Calculated properties

* ordered PbS0.75Se0.25 (space group R-3m): PET-MAD-S 1.6 (machine-learned potential) enthalpy of formation -0.70 eV/atom
* tungsten molybdenum sulfide (W2MoS9) (space group Cmmm): DFT (PBEsol) enthalpy of formation -0.06 eV/atom